Simulation summary

## Ti10TaW2MoN14 (P1, no. 1)
DFT (r2SCAN) results
volumetric mass density: 8.05 g cm⁻³
energy above the lowest-energy combination of other phases: 101 meV atom⁻¹
cohesive energy (E_coh): 6.62 eV/atom
D(EF): 0.37 per eV per atom

## ZrRuO4 (P2/m, no. 10)
DFT (r2SCAN) results
volumetric mass density: 6.10 g cm⁻³
energy above the lowest-energy combination of other phases: 54 meV atom⁻¹
cohesive energy (E_coh): 6.30 eV/atom
D(EF): 0.20 per eV per atom

## Mn3CdN (Pm-3m, no. 221)
DFT (r2SCAN) results
volumetric mass density: 7.28 g cm⁻³
energy above the lowest-energy combination of other phases: 6 meV atom⁻¹
cohesive energy (E_coh): 3.41 eV/atom
D(EF): 0.36 per eV per atom

## YCr2As3 (Cmcm, no. 63)
r2SCAN+rVV10 results
volumetric mass density: 6.24 g cm⁻³
energy above the lowest-energy combination of other phases: 198 meV atom⁻¹
cohesive energy (E_coh): 4.19 eV/atom
D(EF): 0.26 per eV per atom

## MnV4O5 (C2/m)
r2SCAN+U results
volumetric mass density: 5.51 g cm⁻³
energy above the lowest-energy combination of other phases: 33 meV atom⁻¹

## Ti2Al4C5 (R-3m, no. 166)
DFT (r2SCAN) results
volumetric mass density: 3.64 g cm⁻³
energy above the lowest-energy combination of other phases: 74 meV atom⁻¹
cohesive energy (E_coh): 6.04 eV/atom
D(EF): 0.18 per eV per atom

## hexagonal ReB2 (P63/mmc)
DFT (r2SCAN) results
volumetric mass density: 12.68 g cm⁻³
energy above the lowest-energy combination of other phases: -92 meV atom⁻¹
cohesive energy (E_coh): 7.10 eV/atom
D(EF): 0.20 per eV per atom
experiment: density 12.68 g/cm³ (hexagonal, theoretical density from lattice)

## Zn2OSe (I-42d, no. 122)
r2SCAN+rVV10 results
volumetric mass density: 5.78 g cm⁻³
energy above the lowest-energy combination of other phases: 96 meV atom⁻¹
cohesive energy (E_coh): 3.38 eV/atom

## Rh2Si3Bi (P-3m1, no. 164)
DFT (r2SCAN) results
volumetric mass density: 7.67 g cm⁻³
energy above the lowest-energy combination of other phases: 162 meV atom⁻¹
cohesive energy (E_coh): 4.94 eV/atom
D(EF): 0.34 per eV per atom

## PdTa2O7 (Pnna, no. 52)
r2SCAN+rVV10 results
volumetric mass density: 8.44 g cm⁻³
energy above the lowest-energy combination of other phases: 66 meV atom⁻¹
cohesive energy (E_coh): 6.39 eV/atom

## MgSn3Te4 (Pm-3m)
r2SCAN+rVV10 results
volumetric mass density: 6.09 g cm⁻³
energy above the lowest-energy combination of other phases: 35 meV atom⁻¹
cohesive energy (E_coh): 3.21 eV/atom
D(EF): 0.01 per eV per atom

## Mn5SiO12 (Cmmm, no. 65)
r2SCAN+U results
volumetric mass density: 5.07 g cm⁻³
energy above the lowest-energy combination of other phases: 39 meV atom⁻¹

## Cu3NiO4 (P-1, no. 2)
r2SCAN+U results
volumetric mass density: 6.54 g cm⁻³
energy above the lowest-energy combination of other phases: 73 meV atom⁻¹

## La7B (Pmm2, no. 25)
DFT (r2SCAN) results
volumetric mass density: 5.86 g cm⁻³
cohesive energy (E_coh): 4.29 eV/atom
D(EF): 0.91 per eV per atom

## ScAlTiO5 (Pnma)
DFT (r2SCAN) results
volumetric mass density: 3.67 g cm⁻³
energy above the lowest-energy combination of other phases: 41 meV atom⁻¹
cohesive energy (E_coh): 6.76 eV/atom

## CrNb3Se8 (P-3m1, no. 164)
r2SCAN+rVV10 results
volumetric mass density: 6.02 g cm⁻³
energy above the lowest-energy combination of other phases: 39 meV atom⁻¹
cohesive energy (E_coh): 4.70 eV/atom
D(EF): 0.39 per eV per atom